First-principles data

Calculations on the (100) surface plane of Zn3Se2Te (I-4m2) (film 8.2 angstroms in thickness) with LDA yield a VBM depth below vacuum of 5.4 eV.
With HSE, we obtain for the (100) surface plane of Na2InGaSe4 (I-4) (film 13.4 angstroms in thickness) a VBM depth below vacuum of 6.1 eV.
With HISS, we obtain for a freestanding sheet of Mn2SnS6 (C2/m) (1 monolayer) a VBM depth below vacuum of 6.7 eV.
Calculations on the (100) surface of InGa2As2Sb (I-4m2) (4.2 Å film) with r²SCAN yield a VBM depth below vacuum of 5.1 eV.
Calculations on the (010) surface of Ga4Se3Te3 (Cm) (8.1 Å film) with WC yield a VBM depth below vacuum of 5.2 eV.
Calculations on the (001) surface of IrAsTe (P21/c) (9.3 Å film) with GGA-PBEsol yield a VBM depth below vacuum of 4.7 eV.
With HSE, we obtain for the (010) surface plane of ordered Cs0.2Rb0.8Br (Immm) (film 10.4 angstroms in thickness) a VBM depth below vacuum of 6.5 eV.
With GGA-PBEsol, we obtain for the (100) surface plane of BaAl2S4 (I422) (film 7.7 angstroms in thickness) a VBM depth below vacuum of 6.3 eV.
With HSE, we obtain for the (11-20) surface plane of SrZnO2 (R-3m) (film 3.8 angstroms in thickness) a VBM depth below vacuum of 6.3 eV.
With LDA, we obtain for the (110) surface of CdPo (F-43m) (14.2 Å film) a VBM depth below vacuum of 5.1 eV.
With r2SCAN+D3(BJ), we obtain for a freestanding sheet of NaH3O2 (Pbca) (2 layers thick) a VBM depth below vacuum of 5.8 eV.
Calculations on Te substituting for S (site 2 of 3) in a sheet of HfPt2S3Se3 (1 in 9) with LDA yield a VBM depth below vacuum of 5.5 eV.
With r²SCAN, we obtain for the (100) surface of CdZn4S2Se3 (Imm2) (7.9 Å film) a VBM depth below vacuum of 6.0 eV.
Calculations on the (110) surface plane of K2Se5 (C2/m) (film 12.3 angstroms in thickness) with LAK yield a VBM depth below vacuum of 3.6 eV.
With HSEsol, we obtain for a freestanding sheet of Ca2MnI6 (P-31m) (2 layers thick) a VBM depth below vacuum of 7.0 eV.
Calculations on the (11-20) surface plane of CsLiZrF6 (P312) (film 8.2 angstroms in thickness) with r²SCAN yield a VBM depth below vacuum of 7.3 eV.
With GGA-PBEsol, we obtain for the (100) surface plane of ordered HgSe0.5Te0.5 (P-4m2) (film 6.7 angstroms in thickness) a VBM depth below vacuum of 5.0 eV.
With GGA-PBEsol, we obtain for the (11-20) surface plane of Pb3CdTe4 (R-3m) (film 11.2 angstroms in thickness) a VBM depth below vacuum of 4.7 eV.
Calculations on the (001) surface of wolframite-type MgWO4 (P2/c) (7.4 Å film) with GGA-PBEsol yield a VBM depth below vacuum of 6.9 eV.
With sX-LDA, we obtain for the (100) surface of CsPO2H2 (Pnma) (12.7 Å film) a VBM depth below vacuum of 6.7 eV.
With optB88-vdW, we obtain for a freestanding sheet of HfZrS2Se2 (C2/m) (5 layers thick) a VBM depth below vacuum of 6.2 eV.
With r2SCAN+rVV10, we obtain for the (110) surface plane of HfWO4 (I41md) (film 9.6 angstroms in thickness) a VBM depth below vacuum of 4.4 eV.
Calculations on the (100) surface plane of avogadrite (KBF4) (Pnma) (film 13.0 angstroms in thickness) with HISS yield a VBM depth below vacuum of 10.6 eV.
With MS0, we obtain for a freestanding sheet of 1T-VBr2 (2 layers thick) (remark: not the ground state) a VBM depth below vacuum of 5.3 eV.
With HSEsol, we obtain for the (010) surface plane of cobaltite (CoAsS) (film 5.5 angstroms in thickness) a VBM depth below vacuum of 5.7 eV.
Calculations on the (100) surface plane of CsHO (Pnma) (film 8.8 angstroms in thickness) with r2SCAN+rVV10 yield a VBM depth below vacuum of 3.8 eV.
With GGA-PBEsol, we obtain for the (100) surface plane of TaWO4 (Pmn21) (film 5.5 angstroms in thickness) a VBM depth below vacuum of 4.3 eV.
With PBEsol+U, we obtain for the (010) surface plane of KMnF4 (P21/c) (film 11.5 angstroms in thickness) a VBM depth below vacuum of 6.1 eV.
With rMS-RPBEl, we obtain for a (001)-oriented film of LiYbO2 (approximately 7 Å thick, with Y on the outermost Yb sites) (remark: 4f levels left out) a VBM depth below vacuum of 4.8 eV.
With r²SCAN, we obtain for the (010) surface plane of Rb2CaSn2Se4 (C2/m) (film 8.3 angstroms in thickness) a VBM depth below vacuum of 4.3 eV.
Calculations on the (110) surface plane of Ba2PN3 (Cmcm) (film 10.9 angstroms in thickness) with HSE yield a VBM depth below vacuum of 2.8 eV.
Calculations on the (010) surface plane of InGa4AlSb6 (Cm) (film 6.5 angstroms in thickness) with MS0 yield a VBM depth below vacuum of 5.1 eV.